formula; system; functional; remark; harmonic vibrational frequency [cm-1]
α-cristobalite SiO2(101) with a single-silanol density of 4.9 nm⁻²; band of the Si-O stretch of OH bonded to Hf and Si (one mode per cell) at the reacting site before the step O-HfBr3* + H → O-HfBr2* + HBr (earlier: HfBr4 binds at O-H and loses Br as HBr), cell area 1.6 nm²; rev-vdW-DF2; "such values missed their lab check in r2SCAN+rVV10; less sure, as it couples to atoms that were held"; 795